DFT results

NbWRu6Si4 (I4/mmm, no. 139), -1% [001] uniaxial strain | PET-OMAD-S (machine-learned potential) | mean atomic volume: 13.1 Å^3/atom
Cd$_2$BiSbO$_6$ (R-3) | r2SCAN+D3(BJ) | orientationally averaged effective hole mass (harmonic average): 1.004 m₀
Sr3Mg2As4 (C2/m) | rev-vdW-DF2 | enthalpy of formation: -0.99 eV per atom
B2PSb (R3m) | DFT-PBEsol | mean atomic volume: 14.7 Å^3/atom
IrRhIn2 (Fm-3m) | BEEF-vdW | enthalpy of formation: -0.23 eV per atom
Nb2Se5 (C2/c) | rev-vdW-DF2 | enthalpy of formation: -0.51 eV per atom
BeCu2SnSeS3 (P1), at 5 GPa | PET-MAD-S 1.6 (machine-learned potential) | lowest zone-center optical phonon frequency (negative if imaginary): 65.93 1/cm
TiV$_2$Si$_6$ (C222) | BEEF-vdW | enthalpy of formation: -0.49 eV per atom
Cu$_2$ZnSnS$_2$TeSe (Cm) | DFT-r2SCAN | density ρ: 5.327 g cm⁻³ | mean nearest-neighbour distance: 2.384 angstrom | a: 8.055 angstrom | b-axis length: 7.921 angstrom | c: 6.959 angstrom | conventional-cell β: 125.2 deg
K3VSe4 (I-43m) | DFT-PBEsol (remark: without LO-TO splitting) | highest phonon wavenumber at q = 0 (without LO–TO splitting): 359 1/cm
CdZn$_3$Se$_4$ (R3m), (11-20) in-plane biaxial strain of +1.2% | PET-OMAD-S (machine-learned potential) (remark: without LO-TO splitting) | highest phonon wavenumber at q = 0 (without LO–TO splitting): 227 1/cm
RbKPdBr$_4$ (Pmmm), at 3 GPa | DFT-PBEsol | lowest zone-center optical phonon frequency (negative if imaginary): 72.39 1/cm
Mg$_6$TeS$_5$ (P31m) | DFT-PBEsol | VRH shear modulus G: 16.27 GPa | Young's modulus (Voigt–Reuss–Hill average): 44.32 GPa | largest normal-mode wavenumber at the simulation cell's Brillouin-zone center: 357.0 1/cm | alloy formation enthalpy from the P63mc parent compounds MgTe and MgS: 14.89 meV per atom | polycrystalline Poisson's ratio ν (Hill average): 0.362 | longitudinal wave velocity of the polycrystalline aggregate: 5.482 km s⁻¹
AgAuSn$_8$ (C222), (100) in-plane biaxial strain of -2% | DFT-PBEsol | mean atomic volume: 24.5 Å^3/atom
Li$_2$MgZnAs$_2$ (P-4m2), superlattice period 1 + 1 | PET-OMat-S (machine-learned potential) | lattice thermal conductivity at room temperature, averaged over x, y and z: 4.126 W m⁻¹ K⁻¹ | κ$_{lat}$ ⊥ c at room temperature: 4.481 W m⁻¹ K⁻¹ | κ$_{ph}$ ∥ c at room temperature: 3.417 W m⁻¹ K⁻¹ | mean phonon thermal conductivity κ$_{ph}$ at room temperature, excluding phonon-isotope scattering: 4.236 W m⁻¹ K⁻¹
Pb4CdTeSe4 (I4/m) | DFT-PBEsol | computed band gap E$_g$: 0.25 eV
Ti$_2$PtS$_4$Se$_2$ (P3m1) | HSE06+D3(BJ) | enthalpy of formation: -1.15 eV per atom
Zn$_5$STe$_4$ (R3m), applied [11-20]–[0001] shear of +3.38% | Stillinger-Weber (force field) | lowest zone-center optical phonon frequency (negative if imaginary): 36.63 1/cm
Hf$_6$Nb$_2$CrIn$_3$ (Cmmm) | DFT-r2SCAN | DOS within ~0.4 eV of E$_F$: 0.790 states/eV per atom
RbLiHgF$_6$ (P312) | M11-L | computed band gap E$_g$: 0.00 eV
CuHg$_2$AlSe$_2$S$_2$ (Fmm2) | HISS | computed band gap E$_g$: 1.60 eV
Bi$_2$O$_2$Se (I4/mmm) | DFT-r2SCAN (remark: without LO-TO splitting) | highest phonon wavenumber at q = 0 (without LO–TO splitting): 435 1/cm
Cs$_3$Rb$_5$Se$_4$ (Pm) | HLE16 (remark: doubtful) | orientationally averaged effective hole mass (harmonic average): 3.128 m₀
HfZrSe$_2$Te$_2$ (C2/m), (100) in-plane biaxial strain of -0.8% | HSE06+D3(BJ) | DOS within ~0.2 eV of E$_F$: 0.099 states/eV per atom | strain energy per atom: 1.321 meV per atom | average in-plane normal stress (+ tensile, − compressive): -0.951 GPa
HfTiPdCu (P4mm) | MS2 | DOS within ~0.2 eV of E$_F$: 0.547 states/eV per atom | average electron speed at the Fermi level: 3.801 10⁵ m/s
SrPb$_5$Te$_6$ (C2/m), at 4.5 GPa | DFT-r2SCAN | maximum distance from Te to its first-shell neighbors: 3.219 angstrom | relative change in volume ΔV/V$_0$: -8.653 %
Cs2AgAs (Cmcm), +3% biaxial strain in the (001) plane | r2SCAN+D4 | strain energy per atom: 6.429 meV per atom | average in-plane normal stress (+ tensile, − compressive): 0.887 GPa
4H-SnS2 (P63mc), +1.8% shear strain between [0001] and [1-100] | rVV10 | lowest zone-center optical phonon frequency (negative if imaginary): 27.68 1/cm
MgSnBr$_6$ (R-3), (0001) in-plane biaxial strain of +1.5% | r2SCAN+D3(BJ) | total (electronic + ionic) dielectric constant: 11.0
MgIn2Te4 (P-42m) | PET-MAD-S 1.6 (machine-learned potential) | VRH shear modulus G: 14.53 GPa | Young's modulus (Voigt–Reuss–Hill average): 37.02 GPa | elastic tensor component C$_{11}$: 40.82 GPa | elastic tensor component C$_{12}$: 25.06 GPa | elastic tensor component C$_{13}$: 19.96 GPa | elastic tensor component C$_{33}$: 36.05 GPa
Ba$_2$MgIn$_3$ (Cm), at 2 GPa | MACE-MPA-0 (machine-learned potential) (remark: without LO-TO splitting) | highest phonon wavenumber at q = 0 (without LO–TO splitting): 215 1/cm
CSiGe$_2$ (Pmm2) | DFT-PBEsol | mean atomic volume: 15.8 Å^3/atom